Computed values

Q: What does r2SCAN give for V_O + N near the interface of a-Al₂O₃ on a-In₃GaZn₂O₈ (0.4 Å into the a-Al₂O₃ from interface 2) (remark: one site in one model; shallow levels aren't counted; includes a wider rearrangement of the stack; a more oxidized form may be more stable)?
A: The stable charge with the Fermi level at the VBM of amorphous In3GaZn2O8 is 5 e.

Task: estimate the PBEsol on r2SCAN geometries result for Cd substituting for Al (Cd_Al) in cubic nickel monoaluminide in Pm-3m (rich limits from the elemental reference phases or the onset of spontaneous vacancy formation, neglecting secondary compound phases) (remark: not checked against measurements).
Answer: solution energy (Ni-rich, Cd from bulk Cd) 0.34 eV and solution energy (Al-rich, Cd from bulk Cd) 1.46 eV

Q: What does harmonic transition-state theory on rev-vdW-DF2 give for the reaction Ru(acac)2(CO)₂* → Ru(acac)2(CO)* + CO* on Ru(0001) precovered with 7.5 O per nm² (1.59 nm² cell, acac: acetylacetonate) (remark: this method missed its lab check on clean surfaces' barriers; any barrier to entering the layer is left out; may be too fast, as any rise to the separated fragments isn't counted)?
A: The log10 of the reaction probability per collision from the gas (300 °C, if the layer doesn't block it) is 0.0.

Q: What does ωB97M-V/SMD//B3LYP-D4 give for the aqueous cleavage of the Si-H bond of Si(SiH3)F2-H (a cluster model of silicon) by NH2O⁻ (3 further explicit waters, etchant at 1 mol/L, associative path) (remark: this method missed its lab check)?
A: The Gibbs energy barrier at 25 °C (largest rise from the reactants or any minimum reached first, even off the path) is 59.5 kJ/mol and the log10 of the Eyring rate per bond in s⁻¹ (25 °C, 1 mol/L of etchant) is 2.4.

Q: What does r2SCAN on HSE06 geometries give for Mn substituting for Ga (Mn_Ga) in gallium arsenide (charge 0, spin 2, about C3v symmetry, nucleus: Ga with 4 As at 2.45 to 2.46 Å, 4.0 Å from the atom with the most spin, mean of 3 alike)?
A: The net spin on the atom (in its Voronoi cell) is 0.004 electrons.

Task: estimate the optB86b-vdW on r2SCAN geometries result for Zn diffusion by exchange with a vacancy in orthorhombic zirconium disilicide in Cmcm (Si-site substitution with a V_Si partner, c < a < b setting) (remark: the same calculation in r2SCAN missed its lab check).
Answer: activation energy of diffusion at a fixed vacancy concentration 1.39 eV

Q: What does HSE06 give for La- and H-doped o-ZrO₂ (Pca2₁), La on 3.12% of cation sites and H on 1.56% of anion sites (zero stress, one Zr₃₁LaO₆₃H special quasirandom structure (SQS)) (remark: not checked against measurements)?
A: The lattice constant a is 5.280 Å, the lattice constant b is 5.074 Å and the lattice constant c is 5.101 Å.

Q: What does HSE06 on r2SCAN geometries give for an In atom (with a share of the trapped electrons; neighbours O at 2.14, 2.17, 2.21 and 2.39 Å; H at 2.30 Å; nearest metal Zn at 2.88 Å; 1.89 Å from the defect) at an O vacancy with one H 2.6 Å away (charge -1; as H on metal; the missing O was bonded to 2 In and 2 Zn; the metals nearest to the vacant site are Zn at 1.6 Å, In at 1.9 Å, In at 2.1 Å, Zn at 2.5 Å and Zn at 3.5 Å) in amorphous In-Ga-Zn oxide (In:Ga:Zn = 2:1:1) (remark: such values missed their lab check, which had only other elements; a learned potential made the glass; metals trap two of the electrons, and in HSE06 such forms are almost never as stable as charge +1)?
A: The quadrupole coupling C_Q of ¹¹⁵In is 248 MHz and the field-gradient asymmetry η is 0.48.